{"compound": "SnNiAuAg", "space_group": "P3m1", "system": "external pressure of 2.5 GPa", "method": "DFT (LDA)", "density of states within about 0.2 eV of the Fermi level [states/eV per atom]": 0.417, "mean Fermi velocity [10⁵ m/s]": 5.815}
{"compound": "Pd2V", "space_group": "Immm", "system": "under biaxial strain of +2% in the (010) plane", "method": "DFT-r2SCAN", "density of states within about 0.2 eV of the Fermi level [states/eV per atom]": 0.829, "mean Fermi velocity [10⁵ m/s]": 3.879, "energy relative to the unstrained cell [meV/atom]": 5.161, "mean in-plane stress, positive in tension [GPa]": 2.852}
{"compound": "Al2Ag5", "space_group": "I4/mmm", "system": "external pressure of 5 GPa", "method": "optB88-vdW", "density of states within about 0.2 eV of the Fermi level [states/eV per atom]": 0.229}
{"compound": "TaZrSi3C5", "space_group": "Cm", "method": "EV93", "density of states within about 0.2 eV of the Fermi level [states/eV per atom]": 0.197}